compound, symmetry, system, functional, remark, Si 2p binding energy minus that of silicon substituting for indium in charge state +1 [eV]
zinc-blende InP, F-43m, "P on In's site next to Si on In's site, charge +1, atom: Si with 4 P at 2.20 to 2.31 Å, part of the defect", PBEsol ΔSCF on r2SCAN geometries, such values missed their lab check; one k-point can split like atoms by about 0.3 eV; the frozen core may make Si's shifts 10 to 20% too large, -0.46